Simulation summary

Task: estimate the DFT-HSE06 result for a vacancy of Si in alpha-quartz SiO2 in P3221 (charge -3, spin 1/2, about C1 symmetry, nucleus: O with 2 Si at 1.59 to 1.65 Å, 4.97 Å from the atom with the most spin) (remark: HSE06, which gave the structure, may spread the hole too far).
Answer: p-projected spin magnetization within the atom's PAW sphere 0.009 electrons